Simulation summary

crystal, symmetry, case, theory, remark, E_surf [J m⁻²]
(10-10) trigonal AuCu3Sn4 surface, "P-3m1, No. 164", 11.0 Å film, GGA-PBE, -, 0.7
(110) zinc-blende GaN surface, -, 8.0 Å film, GGA-PBE, -, 1.7
(11-20) hexagonal CoCuSn surface, "P63/mmc, No. 194", 4.2 Å film, GGA-PBEsol, -, 0.9
(0001) alpha-rhombohedral B surface, -, 8.3 Å film, LDA, doubtful: it includes the strain energy of another functional's geometry, 4.2
(0001) hexagonal Mn3Sn surface, "P63/mmc, No. 194", 4.3 Å film, GGA-PBE, -, 1.4
(010) orthorhombic InGa2As3 surface, "Imm2, No. 44", 6.2 Å film, SevenNet-0 (machine-learned potential), -, 0.5
(11-20) rhombohedral MgPbSeTe surface, "R3m, No. 160", 8.5 Å film, GGA-PBE, -, 0.2
(100) tetragonal CaCo2P2 surface, "I4/mmm, No. 139", 5.8 Å film, GGA-PBE, -, 1.3
LaMnAs, P4/nmm, "(100) surface, 10.0 Å film", r2SCAN+rVV10, doubtful: it includes the strain energy of another functional's geometry, 1.0
Cd2ZnSeTe2, Imm2, "(010) surface, 4.3 Å film", LDA, -, 0.3
(0001) trigonal FeCo2 surface, "P-3m1, No. 164", 18.5 Å film, PET-OMat-S (machine-learned potential), -, 2.1
RhCoPt2, C2/m, "(010) surface, 6.7 Å film", MACE-MPA-0 (machine-learned potential), -, 2.1
(100) orthorhombic Ni2GeSi surface, "Pmn21, No. 31", 6.8 Å film, GGA-PBE, -, 1.6
(11-20) rhombohedral NaLuS2 surface, "R-3m, No. 166", 5.8 Å film, r²SCAN, -, 1.1
(110) cubic IrCoAl2 surface, "Fm-3m, No. 225", 4.1 Å film, r²SCAN, -, 2.4
(11-20) hexagonal ThPd2H2 surface, "P6/mmm, No. 191", 9.2 Å film, r²SCAN, -, 1.2